Calculated properties

1. cubic C(100) on orthorhombic RuGa2(010): r²SCAN+rVV10 work of separation 3.15 J/m², shortest distance across 2.01 Å, interface dipole 0.80 eV
2. trigonal PtS2(0001) on α-ZnAl2S4(111): r²SCAN+rVV10 work of separation 0.68 J/m², shortest distance across 2.47 Å, interface dipole -0.14 eV
3. Fm-3m ScSe(100) on Fd-3m MgAl2O4(110): r²SCAN+rVV10 (remark: this method failed a lab check: work of separation) work of separation 1.31 J/m²
4. P6/mmm YGa2(10-11) on F-43m InSb(110): r²SCAN+rVV10 (remark: this method failed a lab check: work of separation) work of separation 1.17 J/m²
5. TiN(001)/SiC(110) (zinc blende type): r²SCAN+rVV10 (remark: this method failed its lab check) work of separation 1.75 J/m², work of adhesion (at most twice the metal's surface energy) 1.75 J/m², contact angle 91 degrees
6. Fe(110)/wurtzite-type GaN(10−10): r²SCAN+rVV10 (remark: this method failed its lab check) work of separation 2.68 J/m², work of adhesion (at most twice the metal's surface energy) 2.68 J/m², contact angle 93 degrees
7. Cmcm NbB(111) on P63/m Si3N4(10-10): r²SCAN+rVV10 (remark: this method failed a lab check: work of separation) work of separation 3.10 J/m²
8. P6/mmm ThNi2(10-11) on R-3c Ga2O3(01-12): r²SCAN+rVV10 (remark: this method failed a lab check: work of separation) work of separation 2.68 J/m²